[r²SCAN] Ba3Si4Se (No. 62), gap: HSE06, wavelength: 589, thickness: 500: calculated Kane energy EP of the lowest direct interband transition = 0.10 eV
[r²SCAN] RbMgBO3 (P213), gap: HSE06, wavelength: 589, thickness: 500: calculated Kane energy EP of the lowest direct interband transition = 0.00 eV
[r²SCAN] ordered In1.5Al0.5O3 (No. 148), gap: HSE06, wavelength: 589, thickness: 500: calculated Kane energy EP of the lowest direct interband transition = 0.00 eV
[r²SCAN] KCu3WS4 (No. 4), gap: HSE06, wavelength: 589, thickness: 500: calculated Kane energy EP of the lowest direct interband transition = 0.00 eV